According to ωB97M-V//ωB97X-D3(BJ), the gas-phase fragmentation PbI4⁺ → PbI3⁺ + I with rearrangement of the fragment ion (remark: not checked against measurements) has an E_diss at 0 K of 0.19 eV.

At the ωB97M-V//ωB97X-D3(BJ) level, the gas-phase dissociation PdCpF⁻ → PdCp⁻ (rearranged) + F (remark: not checked against measurements) shows an E_diss at 0 K of 4.52 eV.

At the ωB97M-V//ωB97X-D3(BJ) level, the gas-phase unimolecular decomposition of the SiH3OO cation to SiH3O + O⁺ (parent molecule: silylperoxyl radical) (remark: not checked against measurements; unsure, as CCSD(T) disagrees; the ion is at best metastable) shows an E_diss at 0 K of 7.04 eV.

At the ωB97M-V//ωB97X-D3(BJ) level, the gas-phase dissociation IrF(NH2)⁻ → Ir(NH2) + F⁻ (remark: not checked against measurements) shows an E_diss at 0 K of 3.25 eV.

At the ωB97M-V//ωB97X-D3(BJ) level, the gas-phase dissociation c-C3F6O⁻ (rearranged) → C2F3O (SMILES F[C]1OC1(F)F) + CF3⁻ (parent molecule: hexafluoropropylene oxide) (remark: not checked against measurements) shows an E_diss at 0 K of 4.20 eV.

At the ωB97M-V//ωB97X-D3(BJ) level, the dissociation of gas-phase ZnH(CF3)⁺ into Zn(CF3)⁺ and H (remark: not checked against measurements) shows an E_diss at 0 K of 1.40 eV.

According to ωB97M-V//ωB97X-D3(BJ), the gas-phase reaction P(NCO)3⁻ → P(NCO)2⁻ + NCO (remark: not checked against measurements) has an E_diss at 0 K of 2.69 eV.

At the ωB97M-V//ωB97X-D3(BJ) level, the gas-phase dissociation OsS2⁻ → OsS⁻ + S (remark: not checked against measurements) shows an E_diss at 0 K of 5.49 eV.

At the ωB97M-V//ωB97X-D3(BJ) level, the gas-phase dissociation GaMe2(hfac)⁻ → GaMe(hfac) + CH3⁻ (hfac: hexafluoroacetylacetonato) (remark: not checked against measurements) shows an E_diss at 0 K of 4.89 eV.

At the ωB97M-V//ωB97X-D3(BJ) level, the gas-phase reaction SiF3(OCH2CF3)⁻ → SiF3⁻ + OCH2CF3 (remark: not checked against measurements; the ion is at best metastable) shows an E_diss at 0 K of 2.61 eV.

At the ωB97M-V//ωB97X-D3(BJ) level, the gas-phase dissociation Sn(NHMe)(NEtMe)⁺ → Sn(NHMe)⁺ + NEtMe (remark: not checked against measurements) shows an E_diss at 0 K of 1.90 eV.

At the ωB97M-V//ωB97X-D3(BJ) level, anion dissociation (RuHCl2⁻ → RuHCl⁻ + Cl, gas phase) (remark: not checked against measurements) shows an E_diss at 0 K of 4.15 eV.

At the ωB97M-V//ωB97X-D3(BJ) level, the gas-phase dissociation RuS2⁻ → RuS + S⁻ (remark: not checked against measurements; unsure, as CCSD(T) disagrees; a ground state's spin is unsure) shows an E_diss at 0 K of 3.97 eV.

At the ωB97M-V//ωB97X-D3(BJ) level, the SiH3⁻ + MoF5 fragmentation channel of gas-phase Mo(SiH3)F5⁻ (remark: not checked against measurements) shows an E_diss at 0 K of 3.17 eV.

At the ωB97M-V//ωB97X-D3(BJ) level, the gas-phase dissociation ZnCl2(OH2)⁻ (in loosely held pieces) → ZnCl(OH2) + Cl⁻ (remark: not checked against measurements) shows an E_diss at 0 K of 2.00 eV.

According to ωB97M-V//ωB97X-D3(BJ), the gas-phase reaction As(CF3)3⁻ → As(CF3)2⁻ + CF3 (remark: not checked against measurements) has an E_diss at 0 K of 0.94 eV.

At the ωB97M-V//ωB97X-D3(BJ) level, anion dissociation (LuBr3⁻ → LuBr2⁻ + Br, gas phase) (remark: not checked against measurements) shows an E_diss at 0 K of 4.14 eV.

At the ωB97M-V//ωB97X-D3(BJ) level, the gas-phase unimolecular decomposition of the SOF cation to SF + O⁺ (remark: not checked against measurements; unsure, as CCSD(T) disagrees) shows an E_diss at 0 K of 9.41 eV.

According to ωB97M-V//ωB97X-D3(BJ), the gas-phase dissociation TeHMe⁺ → TeMe + H⁺ (remark: not checked against measurements) has an E_diss at 0 K of 7.77 eV.

According to ωB97M-V//ωB97X-D3(BJ), the gas-phase dissociation SnH3(OSiMe3)⁺ → SnH2(OSiMe3) + H⁺ (remark: not checked against measurements) has an E_diss at 0 K of 7.74 eV.

At the ωB97M-V//ωB97X-D3(BJ) level, gas-phase W⁻ loss from W(NH2)⁻ with NH2 as the neutral fragment (remark: not checked against measurements) shows an E_diss at 0 K of 3.43 eV.

At the ωB97M-V//ωB97X-D3(BJ) level, the gas-phase dissociation GeMe(NH2)⁻ → GeMe⁻ + NH2 (remark: not checked against measurements; more diffuse functions might bind the anion more; the ion is at best metastable) shows an E_diss at 0 K of 2.96 eV.

At the ωB97M-V//ωB97X-D3(BJ) level, the gas-phase dissociation mmp⁻ → CH3OCH2C(CH3)2⁻ (as loosely held pieces) + O (parent molecule: 1-methoxy-2-methyl-2-propoxyl radical) (remark: not checked against measurements) shows an E_diss at 0 K of 4.86 eV.

At the ωB97M-V//ωB97X-D3(BJ) level, the dissociation of CFI⁻ into CF and I⁻ in the gas phase (remark: not checked against measurements) shows an E_diss at 0 K of 0.51 eV.